DFT results

| Crystal | Space group | Case | Method | Remark | Result |
|---|---|---|---|---|---|
| Ta<sub>4</sub>SrO<sub>11</sub> | P6<sub>3</sub>22 | - | ωB97X | - | theoretical smallest direct gap 10.31 eV |
| CeNF | R-3m | +1.8% shear strain between [1-100] and [0001] | HLE16 | - | theoretical smallest direct gap 0.665 eV |
| MoW<sub>2</sub>S<sub>4</sub>Te<sub>2</sub> | Cm | - | LDA | - | theoretical smallest direct gap 1.227 eV |
| hexagonal BiK<sub>3</sub> | P6<sub>3</sub>/mmc | - | HSE06@PBE | - | theoretical smallest direct gap 0.608 eV |
| Zn<sub>2</sub>Cd<sub>4</sub>MgTe<sub>7</sub> | Imm2 | - | HSE06 | - | theoretical smallest direct gap 1.824 eV |
| ZrIn<sub>3</sub>La<sub>3</sub>Te<sub>8</sub> | R-3m | - | HSE06 | - | theoretical smallest direct gap 0.187 eV |
| HfOI<sub>2</sub> | R3m | 0.5 GPa | HSE06+D3 | - | theoretical smallest direct gap 1.889 eV; median photon energy hν for optical transitions 6.416 eV |
| W2Mo2Se3Te5 | P3m1 | -4.5% biaxial strain in the (0001) plane | HSE06@PBE | - | theoretical smallest direct gap 1.288 eV |
| Si<sub>2</sub>H<sub>2</sub>Cl<sub>4</sub> | P2<sub>1</sub>/c | - | PBE0-1/3 | - | theoretical smallest direct gap 7.215 eV |
| Mg5HgS4Se2 | P3m1 | - | HSE06 | - | theoretical smallest direct gap 2.237 eV |
| C20Br14N4 | P-1 | at 3 GPa | TPSSh | - | theoretical smallest direct gap 1.874 eV |
| SnHf<sub>2</sub>SSe<sub>5</sub> | P3m1 | -2% isotropic strain within the (0001) plane | r2SCAN0 | - | theoretical smallest direct gap 2.619 eV |
| BaGe<sub>2</sub>As<sub>2</sub> | P4<sub>2</sub>mc | under +4.5% shear between [001] and [100] | SOGGA11 | doubtful: the gap is so narrow that the bands may be crossed or inverted | theoretical smallest direct gap 0.243 eV |
| TlGeS<sub>3</sub> | P-31m | - | r2SCAN+rVV10 | - | theoretical smallest direct gap 1.125 eV |
| Cu2SiSe3 | Cc | +4.5% biaxial strain in the (100) plane, other dimensions held | LC-ωPBE | - | theoretical smallest direct gap 5.699 eV; median photon energy hν for optical transitions 10.02 eV |
| Zr<sub>2</sub>SSe<sub>3</sub> | Pmm2 | - | r2SCAN+D3(BJ) | doubtful: the gap is so narrow that the bands may be crossed or inverted | theoretical smallest direct gap 0.141 eV |